Within DFT (r2SCAN), a Cl dopant on an O site adjacent to a Sr dopant on a Zr site in monoclinic zirconium(IV) oxide (#14) (q = +3, 3-coordinate O site, point group C1) is found to have a mean bond length d_Cl–O from the defect Cl to its 2 nearest O atoms (72-atom host supercell, 1×1×1 k-mesh) of 1.681 Å and a total magnetic moment (spin contribution) of 0 μ_B.

Within optB88-vdW//rev-vdW-DF2, the reaction Ni(Me-amd)* → Ni(CH3NC(CH3)NCH2)* + H* on Ni/Si-terminated NiSi(010) (axes b < a < c) (Me-amd: N,N'-dimethylacetamidinate) (remark: the same calculation in rev-vdW-DF2 missed its lab check) is found to have an activation barrier relative to the adsorbed reactant of 1.24 eV.

the polar Pca2₁ phase of Hf0.25Zr0.75O2 with 12.5 cat.% Sc and compensating vacancies on 3.12% of O sites (zero stress, single Zr21Hf7Sc4O62 SQS, single domain, axis 1 ∥ long axis, axis 3 ∥ P (fluorite reference)) was studied in DFT (LDA) (remark: not checked against measurements; the polar phase is strongly distorted), where its elastic tensor component C11 equals 344 GPa, its elastic tensor component C22 equals 417 GPa, its elastic tensor component C33 equals 423 GPa, its elastic tensor component C23 equals 144 GPa, its elastic tensor component C13 equals 116 GPa and its elastic tensor component C12 equals 147 GPa.

Within rev-vdW-DF2, an ordered monolayer of the alkene C6H12 (C-H* + R-CH=CH2 → C-CH2CH2R*, R = butyl) on fully H-terminated diamond (111), i.e. one H atop each top-layer C (coverage 5.21 molecules nm⁻², 2 per surface cell) is found to have a number of gauche defects in the chains of 0 per cell, a mean number of adsorbate–substrate bonds of 1 per molecule and a mean bond length from the molecule's C to the surface's C of 1.58 Å.

Within r2SCAN on HSE06 geometries, Pd on Si's site in zinc-blende SiGe (F-43m) (an ordered alloy, charge +1, spin 1/2, about C3v symmetry, nucleus: Ge with 4 Si at 2.40 Å, 3.86 Å from the atom with the most spin, mean of 3 alike) (remark: sensitive to the k-mesh; the isotropic part lacks core polarization) is found to have an isotropic hyperfine coupling A_iso of the ⁷³Ge nucleus of -9.36 MHz and a ⁷³Ge axial hyperfine parameter b (defined by A∥ = a + 2b) of -1.92 MHz.

the reaction Co(iPr-dad)2* → Co(CH3CH(CH3)NCHCNCH(CH3)CH3)(iPr-dad)* + H* on Co/Si-terminated CoSi2(110) (iPr-dad: 1,4-diisopropyl-1,4-diazabutadiene) was studied in optB88-vdW//rev-vdW-DF2 (remark: the same calculation in rev-vdW-DF2 missed its lab check), where its activation barrier relative to the adsorbed reactant equals 0.79 eV and its E_TS relative to the gas-phase reactant equals -1.08 eV.

Within harmonic free energies on rev-vdW-DF2, adsorbed NH3 on the Al/Ru-terminated (110) surface of RuAl (lateral cell area: 1.01 nm²) (remark: not checked against measurements; rough, and ignores reactions) is found to have a θ_eq at 200 °C and 10 Pa NH3 of 0.0 per nm², a θ_eq at 300 °C and 10 Pa NH3 of 0.0 per nm² and a θ_eq at 400 °C and 10 Pa NH3 of 0.0 per nm².

Within rev-vdW-DF2, HI(ads) on Cl-precovered Ir(111) with an Cl areal density of 7.8 × 10^14 cm⁻² (lateral cell area: 1.03 nm²) (remark: this method missed its lab check on clean surfaces; the layer rearranges into a higher form than its reference, and a lower one may exist; an adsorbed state may be short-lived; the search may have missed a lower arrangement of the layer) is found to have an adsorption energy relative to that on the clean surface (positive = destabilized) of 0.34 eV.

Within r2SCAN+rVV10, HfCp(NMe2)3 adsorbed on θ-TaN(0001), with a full layer of NH in the places of the next N (coverage 1.12 per nm², intact) (remark: not checked against measurements; an idealized termination) is found to have an energy of adsorption, negative when adsorption is favorable of -0.98 eV.

Within LDA on r2SCAN+rVV10 geometries, a short-circuited Mo(110)/Hf0.5Zr0.5O2(001)/Mo(110) capacitor with a polar Pca2_1 film (8 cation planes thick, ordered alloy, bcc Mo strained to fit the film, abrupt single-domain model, polarization counted from cubic fluorite, with Nb in place of all the outermost cations and 1/2 O added for each outermost cation at its top interface, at the top electrode) (remark: the same calculation in r2SCAN+rVV10 missed its lab check; includes any change in the interface's bonding) is found to have a Φ_n(P away from electrode) − Φ_n(P toward electrode) of 0.32 eV.

Within LAK on r2SCAN geometries, an O atom (neighbours In at 2.10 Å (which has 3 O), In at 2.10 Å (5 O), In at 2.24 Å (6 O); 2.3 Å from the defect) at an O vacancy (charge 0; the missing O was bonded to 4 In; nearest metals In at 1.4 Å, In at 2.0 Å, In at 2.4 Å, In at 2.8 Å and Zn at 3.7 Å) in amorphous indium zinc oxide with an atomic In:Zn ratio of 2:1 (remark: such values missed their lab check; a learned potential made the glass) is found to have a ¹⁷O quadrupole coupling constant (C_Q) of 4.82 MHz and a quadrupolar asymmetry of 0.34.

Within hybrid DFT (HSE06), a La dopant on an Al site adjacent to a La dopant on an Al site in alpha-aluminum(III) oxide (charge +1, spin 1/2, about C1 symmetry, nucleus: Al with 6 O at 1.85 to 1.99 Å, 1.87 Å from the atom with the most spin) (remark: the isotropic part lacks core polarization) is found to have an aluminum-27 A-tensor principal value closest to zero of -9.68 MHz, an intermediate-magnitude principal component of A(²⁷Al) of -11.4 MHz and a largest-magnitude principal value of the ²⁷Al hyperfine tensor of -12.2 MHz.

Vacancy-mediated migration of Cr in tetragonal Ti2CN (#141) (ordered alloy, substitutional on the Ti site, paired with a Ti vacancy) was studied in PBEsol on r2SCAN geometries (remark: not checked against measurements; activation energies built on it missed their lab check), where its activation energy for migration in three dimensions equals 4.20 eV and its highest saddle-point energy for solute jumps, relative to the most stable solute–vacancy pair equals 3.91 eV.

Within r2SCAN on HSE06 geometries, a Sc dopant on a Hf site adjacent to an Y dopant on a Hf site in ordered Hf0.5Zr0.5O2 (#7) (polar orthorhombic phase, Hf and Zr in alternate (001) planes, charge -1, spin 1/2, about C1 symmetry, nucleus: O with 1 Sc at 2.05 Å, 1 Zr at 2.14 Å, 1 O at 2.33 Å and 1 Y at 2.43 Å, with the most spin) (remark: this charge is never the stable one) is found to have a ¹⁷O C_Q of -8.43 MHz and a spin density integrated over the atom's Voronoi cell of 0.508 electrons.

The band of the C-H stretch of CH3 bonded to two Mo and Pt (the 2nd highest in wavenumber of 3 such; one mode per cell) at the reacting site after the step Pt(MeCp)Me3 → Pt(MeCp)Me2* + Me* on bare Mo(110) surface (A_cell = 1.1 nm²) was studied in r2SCAN+rVV10 (remark: other bonds also changed, which the equation doesn't show; the product may have lower forms), where its average interatomic distance in the bonds that stretch equals 1.105 Å and its axial component of the bond's Cartesian interatomic force constant equals 27.3 eV/Å².

Within r2SCAN+rVV10, the reaction S-H* + SiH3(NiPr2) → S-SiH3* + HNiPr2 (first ligand exchange) on 2×1-reconstructed Ge(100) with SH and H sharing each dimer and no alternation of the SH side along the row (lateral cell area of 1.28 nm²) (remark: this method missed its lab check on barriers) is found to have an E_a from the adsorbed state of 0.29 eV, a ΔE_TS with reactants at infinite separation as reference of -0.23 eV, a reverse barrier height with respect to the products in their adsorbed state of 0.72 eV and a ΔE‡_overall, largest rise from any state to a subsequent one, desorption step included of 0.44 eV.

Within DFT (r2SCAN), In interstitial in a-Cu50Ta50 (atom relaxed after insertion at the largest voids, unweighted mean over sites) (remark: a learned potential made the glass) is found to have a net atomic charge of In from Bader analysis, saddle point of the easiest hop of -0.02 e, a QTAIM atomic volume of In at the saddle point of the hop with the smallest migration barrier of 17.9 Å^3, a magnetic moment on In at the transition state for the lowest-energy-barrier hop of 0 μ_B and a NN distance of In (saddle point, lowest-barrier hop) of 2.45 Å.

Within TASK, S on O's site near the interface of amorphous HfO2 on monolayer MoS2 (1.4 Å into the amorphous HfO2 from interface 2, at a site bonded to 4 Hf) (remark: one site in one model; includes a wider rearrangement of the stack; not converged with the cell's size; the same calculation in HSE06 missed its lab check) is found to have an ε(+2/0) − E_VBM (monolayer MoS2) of 1.33 eV.

the third transition state in the aqueous cleavage of the Si-Si bond of SiF3-SiH3 (a cluster model of silicon) by water (helped by NH3) (3 further explicit waters, etchant at 1 mol/L, associative path; at this point: 2 H transfers) was studied in B3LYP-D4/C-PCM, where its d(Si–Si) for the bond to the leaving group equals 4.243 Å and its imaginary frequency magnitude equals 1018 cm^-1.

Within RPBE//r2SCAN+rVV10, the etch step *Al + *OH + HF(g) + NH3(g) → *Al-F + H2O(g) + NH3(g) (HF turning OH into H2O, with NH3 as the proton's relay) on AlN(10-10) surface with one OH on every surface Al atom and one H on every surface N atom (0.93 nm² slab model) (remark: not checked against measurements; the surface is metastable, as it has a lower form) is found to have an E(slab with both reactants co-adsorbed) − E(slab) − ΣE(isolated molecules) of -0.50 eV, a ΔE_rxn with reactants and products at infinite separation of -0.51 eV, an adsorbed product complex energy with respect to the isolated reactants of -0.50 eV and a product desorption energy (total for both gas molecules) of -0.01 eV.

Within PBEsol + Kubo-Greenwood, randomly distributed Pt_Al substitutional defects in cubic aluminium (#225) (defect-to-lattice-site ratio 12.0:100, frozen ions, orientationally averaged) is found to have a ρ_0 of 34.5 uOhm cm and a ratio of residual resistivity ρ_0 to defect content of 2.9 μΩ cm per % of sites.

Within DD-r2SCAN, an Au substitutional adjacent to a Ge substitutional in elemental silicon (total magnetic moment 2 μB for q = +1 and 3 μB for q = 0) (remark: the spin is unsure; such values missed their lab check) is found to have a photoluminescence linewidth at 0 K for recombination of a conduction-band electron with the defect in charge state +1 of 0.10 eV.

A Nb dopant on an In site in cubic ordered In0.25Al0.75P (#215) (alloy with an ordered atomic arrangement) was studied in r2SCAN with HSE06 band edges, where its most positive stable charge state equals 2 e and its lowest charge state that is stable equals 0.00 e.

cubic cobalt monoaluminide (#221) (under (123)[-1-11] shear, all other stress components relaxed) was studied in DFT (r2SCAN), where its volume strain ε_V under 1.4% applied shear strain equals 0.0 %, its volume strain ε_V under 3.5% applied shear strain equals 0.1 %, its volume strain ε_V under 7% applied shear strain equals 0.3 %, its volume strain ε_V under 10.5% applied shear strain equals 0.6 %, its volume strain ε_V under 14% applied shear strain equals 1.0 % and its volume strain ε_V under 17.5% applied shear strain equals 1.4 %.

the vapor-phase conversion of SiH(CH3)3 and NH2 into SiH(CH2)(CH3)2 and NH3 by an abstraction mechanism was studied in ωB97M-V//ωB97X-D3(BJ) (remark: this method missed its lab check on activation energies), where its 298 K activation enthalpy for the doublet channel measured from the separated-reactant asymptote equals 33.0 kJ/mol.

the originally bare (010) face of alpha-MoO3 after uptake of 1.5 HCl molecules per square nanometer (A = 1.29 nm² per surface cell) was studied in r2SCAN+rVV10 (remark: the slab may be too thin), where its mean net atomic charge (Bader) of added Cl with 1 H neighbours equals -0.31 e and its mean bonded Cl-H interatomic distance, added Cl attached to 1 H equals 1.287 Å.

A recoiling As atom in AlAs (F-43m) (bonded to 4 Al, 144-atom cell at 0 K, kicked about 3° off [110], 33° from pointing at a bonded neighbour, on a line that passes 0.2 Å from the As atom 4.0 Å ahead, one trajectory after a recoil of 32.6 eV) was studied in r2SCAN molecular dynamics, where its kinetic energy of the primary knock-on atom at 59.97 fs equals 3.21 eV, its kinetic energy of the primary knock-on atom at 89.89 fs equals 1.55 eV, its kinetic energy of the primary knock-on atom at 134.5 fs equals 0.90 eV, its kinetic energy of the primary knock-on atom at 202.79 fs equals 0.73 eV, its kinetic energy of the primary knock-on atom at 302.63 fs equals 1.02 eV and its kinetic energy of the primary knock-on atom at 452.71 fs equals 0.46 eV.

Vacancy-mediated migration of Ni in hexagonal molybdenum monophosphide (#187) (substitutional on the Mo site, paired with V_Mo) was studied in PBEsol on r2SCAN geometries (remark: not checked against measurements; activation energies built on it missed their lab check), where its barrier to migration parallel to the (001) plane equals 3.83 eV, its upper limit on the migration energy for diffusion in all three dimensions equals 5.38 eV and its highest saddle-point energy for solute jumps, relative to the most stable solute–vacancy pair equals 0.61 eV.

the gas-phase silylation InF3 + SiHCl3 → In(SiCl3)F2 + HF was studied in ωB97X-D3(BJ), where its ΔS‡(298 K, 1 bar) relative to separated reactants on the singlet surface equals -154.4 J/(mol K) and its ΔE_ZPE (singlet TS minus separated reactants) equals -4.6 kJ/mol.

A Ga atom (bonded to 4 O; 3.19 Å from the defect) at an O vacancy holding one H (charge +1; as H on metal; the missing O was bonded to 1 In and 2 Ga; nearest metals In at 1.6 Å, Ga at 1.9 Å, Ga at 3.2 Å, In at 3.2 Å and Ga at 3.3 Å) in amorphous indium gallium oxide with an atomic In:Ga ratio of 2:1 was studied in DFT (r2SCAN) (remark: not checked against measurements; a learned potential made the glass; includes a lasting rearrangement of the glass; without the cell's charged background, about 0.2 eV higher per unit of positive charge; with the core hole its sign may differ), where its Ga 1s BE shift (initial state only) vs. mean Ga BE of the defect-free film equals 0.02 eV and its initial-state chemical shift of the Ga 1s XPS binding energy from the same atom's defect-free value equals 0.13 eV.

Within CCSD(T)//ωB97X-D3(BJ), the TaCl4(NH3)⁺ + Cl + 2e⁻ channel in electron ionization of gaseous TaCl5(NH3) (remark: not checked against measurements) is found to have a 0 K thermochemical threshold energy of 10.44 eV.

Within rev-vdW-DF2, the band of the O-H stretch of hydrogen-bonded OH bonded to Si (the lower in wavenumber of 2 such; one mode per cell) at the reacting site before the step O-H* + SiMe3(NC4H8) → O-SiMe2(NC4H8)* + CH4 on amorphous SiO2 with a surface OH density of 4.1 nm⁻² (A_cell = 1.5 nm²) (remark: not checked against measurements; one small patch, and a learned potential made the glass) is found to have an IR intensity per cell from the dynamic dipole normal to the surface of 30 km/mol.